DFT results

MgBePb2P4 (space group I-4) | DFT-r2SCAN | harmonic mean of the directional hole effective masses 0.172 m₀ | arithmetic mean of the Voigt and Reuss shear moduli 33.62 GPa | polycrystalline Young's modulus (Hill) 85.39 GPa | second-order elastic constant C11 88.02 GPa | second-order elastic constant C12 47.94 GPa | second-order elastic constant C13 46.38 GPa
Cu2ZnSiS3Se (space group Cm) | r2SCAN+D3(BJ) | harmonic mean of the directional hole effective masses 0.609 m₀
In4Al2P3As3 (space group R3) | DFT-PBEsol | harmonic mean of the directional hole effective masses 0.143 m₀
Rb2PdO2 (space group Cmc2_1) | MS1 | harmonic mean of the directional hole effective masses 2.242 m₀
SrO3 (space group Aea2) | mBEEF | harmonic mean of the directional hole effective masses 2.298 m₀
Cs2CaZn2Se4 (space group C2/m) | DFT-r2SCAN (remark: doubtful) | harmonic mean of the directional hole effective masses 0.700 m₀
PbSbO2I (space group Cmcm) | DFT-PBEsol (remark: doubtful) | harmonic mean of the directional hole effective masses 0.876 m₀
PbCd3Se2S2 (space group Cm) | N12 | harmonic mean of the directional hole effective masses 1.075 m₀ | arithmetic mean of the Voigt and Reuss shear moduli 10.41 GPa | polycrystalline Young's modulus (Hill) 27.77 GPa | highest Γ-point phonon frequency of the simulation cell 289.8 cm^-1 | Poisson's ratio (Voigt–Reuss–Hill average) 0.335 | speed of sound (longitudinal, polycrystalline) 2.704 km/s